1. anti-rutile dititanium nitride: r²SCAN+rVV10//rev-vdW-DF2 (remark: not checked against measurements) heat of formation at 298 K from solid titanium and N₂ gas at 1 bar, with harmonic phonons -1.516 eV/atom
2. diamond-cubic germanium, O_Ge defect, net spin 1 μB at charge -1 and 0 μB at charge -2: HSE06 (remark: it has rearranged away from the named sites; such values missed their lab check) emission FWHM at 0 K for hole capture in charge state -2 0.09 eV
3. non-crystalline In–Ga–Zn oxide with [In]:[Ga]:[Zn] = 2:1:3, O atom (bonded to 1 In, 1 Ga and 2 Zn; 3.76 Å from the defect) at interstitial H (charge -1; as a hydroxyl; nearest metals Zn at 2.4 Å, Zn at 2.6 Å, In at 2.7 Å, In at 2.7 Å and Zn at 2.8 Å): LAK on r²SCAN geometries (remark: such values missed their lab check; a learned potential made the glass; it may ionize in a larger cell; metals trap two of the electrons, and in HSE06 such forms are almost never as stable as charge +1; includes a lasting rearrangement of the glass) NQCC C_Q for ¹⁷O -2.39 MHz
4. bare α-Al2O3(0001), O atom (bonded to C and Si; one of 3 alike) of intact adsorbed Si(OEt)4, coverage 0.73 per nm²: r²SCAN ΔSCF on r²SCAN+rVV10 geometries (remark: its lab check passed, but had no case like this) O 1s BE (vs. E_vac of the adsorbate-free surface, one-point calibration to experiment) 538.03 eV, O 1s binding energy shift relative to the substrate peak 2.69 eV, ΔBE_initial(O 1s) vs. substrate peak 2.04 eV, final-state relaxation term in BE(O 1s) − BE(substrate O 1s) 0.65 eV
5. LiSr₂Ge₃ (#58), r2SCAN structure, axes c < a < b: LAK + Boltzmann transport with a constant mean free path (remark: the same calculation in r2SCAN missed its lab check; so anisotropic that a polycrystal's value can lie far from the mean; numerically unsure, as it hardly conducts in one direction) 295 K ordinary Hall coeff. (low field, B along a, − for electrons, + for holes) 2.24 ×10⁻¹⁰ m³/C, ordinary Hall effect (OHE) coefficient in a weak b-axis magnetic field at 295 K (negative for electrons) 16.2 ×10⁻¹⁰ m³/C, weak-field ordinary Hall constant at 295 K for a c-axis field (positive if hole-like) 32.2 ×10⁻¹⁰ m³/C, ordinary Hall coefficient R_0 in the weak-field limit at 295 K, averaged over directions (negative for electron-like carriers) 16.9 ×10⁻¹⁰ m³/C
6. gaseous Mo(CO)3(PH3), name: tricarbonyl(phosphine)molybdenum: ωB97X-D3(BJ) shortest center-to-ligand Mo-C distance 1.909 Å, longest Mo–C distance from the central atom to a ligand 1.997 Å, Mo-P internuclear distance 2.462 Å, smallest ∠(C–Mo–C) 86 deg, ∠(C–Mo–C)_max 87 deg, θ_min(C–Mo–P) 89 deg
7. CH₂C(C)CH(ads) → CH₂CC(ads) + CH(ads) on O-covered Ru(0001), initial O coverage 3.9 atoms nm⁻², 1.02 nm² cell: harmonic transition-state theory on r²SCAN+rVV10//rev-vdW-DF2 (remark: the same calculation in rev-vdW-DF2 missed its lab check on clean surfaces' barriers) log₁₀ of the forward rate constant k_f (s⁻¹) at 200 °C 4.5, log₁₀ of the forward rate constant k_f (s⁻¹) at 300 °C 6.1, log₁₀ of the forward rate constant k_f (s⁻¹) at 400 °C 7.2, lg(k_rev/s⁻¹) at 300 °C, site-normalised, unit coverages 2.1
8. substrate-free Hf₀.₅Zr₀.₅O₂ film with a thickness of 8 cation layers, cut parallel to the (011) plane of the polar Pca21 crystal, polar axis c, Hf and Zr in alternate planes, at +3% biaxial strain, with 1 × (OH⁻ added on the positive face and H⁺ added on the negative face) per 40 Å² cell: r²SCAN+rVV10 (remark: not checked against measurements) ECoN in cation layer 1 (numbered from the positive face of the polarization) 5.5, ECoN in cation layer 2 (numbered from the positive face of the polarization) 6.4, ECoN in cation layer 3 (numbered from the positive face of the polarization) 6.7, ECoN in cation layer 4 (numbered from the positive face of the polarization) 6.4, ECoN in cation layer 5 (numbered from the positive face of the polarization) 6.4, ECoN in cation layer 6 (numbered from the positive face of the polarization) 6.3
9. cation-codoped polar orthorhombic ZrO₂ containing Lu (3.12% of cation sites) and Nb (3.12% of cation sites), stress-free, one quasi-random Zr30LuNbO64 cell: r²SCAN+rVV10 (remark: not checked against measurements) cell length a 5.272 Å, lattice constant b 5.060 Å, unit-cell dimension along the c axis 5.084 Å
10. amorphous HfO2 with 6.7 OH per nm², reaction O-H* + HfCp2Cl2 → O-Hf(C5H5)2Cl* + HCl (HfCp2Cl2 = dichlorobis(cyclopentadienyl)hafnium) at a full inhibitor layer of butanethiol (bound by BuSH + OH* → C4H9S* + H2O; 3.3 per nm²), 1.19 nm² cell, gas at 10 Pa: transition-state theory on HSE06-D3(BJ)//r²SCAN+rVV10 (remark: not checked against measurements; a surface atom is drawn up, over an unknown barrier; from a constrained structure, not a true saddle; one patch of a glass that a learned potential made; the products lie above the transition state; the top may be a constrained point on the way into the layer; with estimated vibrations) base-10 logarithm of the per-site net rate in s⁻¹ at 150 °C, assuming no competing reactions -11.8, base-10 logarithm of the per-site net rate in s⁻¹ at 250 °C, assuming no competing reactions -9.5, base-10 logarithm of the per-site net rate in s⁻¹ at 350 °C, assuming no competing reactions -8.2
11. monoclinic gallium(III) oxide, C_O defect, on the 4i site with 3 Ga neighbours at a mean 1.87 Å: DD-RSH-CAM (remark: the host's gap may be too wide) ε(2+/4+) − E_v 3.13 eV, E_c − ε(2+/4+) 2.62 eV, ε(0/2+) − E_v 3.19 eV, E_c − ε(0/2+) 2.56 eV, acceptor ionization energy (-/0) 4.77 eV, E_c − ε(-/0) 0.98 eV
12. Cu/Cu(1 ML)/Mo(110) with the overlayer pseudomorphic, single adatom: PBEsol (remark: the same calculation in r2SCAN+rVV10 missed its lab check on metal adatoms; it's partly embedded in the top layer; the added element's arrangement is assumed) adatom binding energy relative to the free atom (negative = bound) -3.473 eV
13. low-density a-InGaZnO₄ (ρ = 5.53 g/cm³), O atom (bonded to 1 Ga and 2 Zn; 3.84 Å from the defect) at an O vacancy holding two H (charge +2; as one H on metal and a hydroxyl; the missing O was bonded to 2 In and 1 Zn; nearest metals In at 2.1 Å, In at 2.1 Å, Zn at 2.6 Å, Zn at 3.6 Å and Zn at 3.6 Å): r2SCAN (remark: such values missed their lab check; a learned potential made the glass) NQCC C_Q for ¹⁷O 4.53 MHz, η (EFG) 0.63
14. neutral Be atom interacting with a neutral Na atom in vacuum, lowest electronic state found, relative to the separate atoms: scalar-relativistic CCSD(T) (remark: not checked against measurements) interaction energy at a separation of 0.25 Å 708.6 eV, interaction energy at a separation of 0.3 Å 498.4 eV, interaction energy at a separation of 0.35 Å 373.2 eV, interaction energy at a separation of 0.4 Å 282.5 eV, interaction energy at a separation of 0.45 Å 212.6 eV, interaction energy at a separation of 0.5 Å 160.0 eV
15. perovskite SrTiO₃ with 6 Ti replaced by Hf in a supercell of 8 formula units, one quasi-random cell, stress-free, space group P21: r²SCAN+rVV10 (remark: not checked against measurements) O-projected weight of the valence band edge 0.96, Ti contribution to the conduction band minimum 0.76, Hf contribution to the conduction band minimum 0.13, O contribution to the conduction band minimum 0.09
16. non-crystalline In–Ga–Zn oxide with [In]:[Ga]:[Zn] = 1:1:2, In atom (with a share of the trapped electrons; neighbours O at 2.14, 2.27, 2.31 and 2.50 Å; nearest metal In at 2.93 Å; 2.01 Å from the defect) at an O vacancy (charge 0; the missing O was bonded to 2 In and 1 Ga; nearest metals In at 2.0 Å, In at 2.4 Å, Ga at 2.6 Å, Zn at 3.1 Å and In at 3.8 Å): r2SCAN (remark: a learned potential made the glass) defect-induced increase in the s-electron population of the atom's sphere 0.24